According to HISS, the (11-20) surface of Y2PtTe (R-3m) (10.2 Å film) has a calculated band gap of 0.0 eV.
According to HSE06, Sr₄Ta₂PN₅ (P1) (close pair) has a calculated widest gap near the Fermi level of 2.655 eV, a calculated gap between filled and empty levels of 2.655 eV and an interaction energy of the pair (negative for attraction) of -0.644 eV.
According to PBEsol, Be substituting for N in CN (Pnnm) (1 in 16) has a substitution energy of 2.7 eV.
According to PBEsol, As substituting for Se in VZrS2Se2 (P-3m1) (25% As) has a density of states within about 0.4 eV of the Fermi level of 0.477 states/eV per atom, a spin polarisation near the Fermi level of 26.05 %, a net spin moment of the cell of 1.032 μB and a largest spin moment on one atom of 1.080 μB.
At the r2SCAN+D3(BJ)-ATM level, a 2D form of V₂Pt₃S₃Se₇ (Cm) (2 layers) shows a net magnetic moment of 0.1 μB per atom.
According to r2SCAN, Ba₆ScPbO₂ (Fm3̄m) has a formation energy of -1.2 eV per atom.
At the DD-PBE0 level, the I_Te defect in CoTeBr (Cm) (1 in 12) (remark: doubtful: the k-mesh, or the interpolation on it, may be too coarse) shows a net spin moment of the cell of 3 μB and a largest spin moment on one atom of 1.837 μB.
At the r2SCAN level, NiIn6 (P4/mmm) shows a density of states within about 0.4 eV of the Fermi level of 0.468 states/eV per atom.
According to r2SCAN, SbTaO₄ (Cmc2₁) has a density of 7.344 g/cm³, a mean distance to the nearest neighbour of 1.959 Å, a lattice constant a of 3.929 Å, a lattice constant b of 14.72 Å, a lattice constant c of 5.735 Å and a mean distance from Ta to its 2 nearest neighbours of 1.904 Å. Experiment gives SbTaO4 (stibiotantalite, Pna21) a density of 7.5 g/cm³.
According to r2SCAN+D3(BJ), Ba₂GeBi₂ (C2/m) (remark: doubtful: it includes the strain energy of another functional's geometry) has a formation energy of -0.8 eV per atom.
According to HISS, the (010) surface of MnFe2Ga (Immm) (6.0 Å film) (remark: doubtful) has a work function of 4.5 eV.
At the PBEsol level, Ru substituting for Bi in Bi4Ge3O12 (I-43d) (1 in 8) shows a substitution energy of 3.7 eV.
At the HSE06 level, a (101̄0)-oriented surface of NiNbP₂ (P6₃/mmc) (11.6 Å film) (remark: doubtful: it includes the strain energy of another functional's geometry) shows a surface energy of 1.9 J/m².
At the r2SCAN+D4 level, the Br_I defect in Rb₃OI (Pm3̄m) (1 in 7) shows a substitution energy of -0.3 eV.
According to r2SCAN, the V_Se× defect in Zn₃S₂Se (P6₃mc) (48-atom cell) has a mean outward shift of the defect site's first shell of neighbours of -0.234 Å and a largest shift of a host atom of 0.461 Å.
At the HSE06 level, the Ge_In defect (site 1 of 2) in TaPt₁₂In₃ (P4/mmm) (1 in 6) shows a substitution energy of 0.5 eV.
At the HSE06 level, a (100)-oriented surface of Ag₃Cu (P4/nmm) (5.7 Å film) shows a density of states within about 0.2 eV of the Fermi level of 0.245 states/eV per atom.
According to r2SCAN, TiRuPtAl (P4mm) has a density of states within about 0.4 eV of the Fermi level of 0.532 states/eV per atom.
At the PBEsol level, a (100)-oriented surface of SrHg₂In₂ (I4/mmm) (6.9 Å film) (remark: doubtful) shows a density of states within about 0.2 eV of the Fermi level of 0.654 states/eV per atom.
According to rev-vdW-DF2, the Au_Al defect in Nb₂AlC MAX phase (P6₃/mmc) (1 in 8) has a density of states within about 0.4 eV of the Fermi level of 0.416 states/eV per atom.
According to HSE06, a (100)-oriented surface of YCuSb₂ (P4/nmm) (4.3 Å film) has an ionization potential of 4.8 eV.
According to PET-MAD-S 1.6 (machine-learned potential), a (010)-oriented surface of Y₆PtZn₅ (Cmmm) (7.4 Å film) has a surface energy of 1.2 J/m².
At the PET-OMAD-S (machine-learned potential) level, a (001)-oriented surface of Sc₃BiTe₂ (I4/mmm) (8.8 Å film) shows a surface energy of 0.5 J/m².
According to r2SCAN, Cr substituting for Fe in CaFeNiSi2 (I-4m2) (1 in 5) has a substitution energy of 0.0 eV.
According to rev-vdW-DF2, the Al_Ge defect (site 1 of 3) in Sr₂PdNi₃Ge₄ (C222) (1 in 12) has a density of states within about 0.4 eV of the Fermi level of 0.597 states/eV per atom.
At the r2SCAN level, a (010)-oriented surface of Au₅Sn₂Sb₂ (C2/m) (6.7 Å film) (remark: doubtful: the cells may differ in a second way, such as a distortion that only some of them made, so their differences needn't come from the stated change) shows a surface energy of 0.4 J/m².
At the HSE06 level, Y2Ge3 (Immm) shows a density of states within about 0.4 eV of the Fermi level of 0.284 states/eV per atom.
According to HSE06, Zn substituting for Mg in MgSc2In (Fm-3m) (1 in 8) has a density of states within about 0.4 eV of the Fermi level of 0.570 states/eV per atom.
At the PET-MAD-S 1.6 (machine-learned potential) level, Ca2Pd6Sb (C2/m) shows a formation energy of -0.6 eV per atom.
According to PET-OMAD-S (machine-learned potential), the W_Zr defect in MAX-phase Zr₂InN (1 in 16) has a substitution energy of 2.8 eV.
At the HSE06 level, NaRaIrH₆ (F4̄3m) shows a lattice constant a of 7.964 Å, a density of 5.881 g/cm³, a mean distance to the nearest neighbour of 1.931 Å and a shortest distance between two atoms of 1.674 Å.
According to r2SCAN+rVV10, Cu substituting for Mn in a sheet of HMnCl3 (1 in 6) (remark: not the ground state; doubtful: the cell isn't fully relaxed) has an electron affinity of 6.2 eV.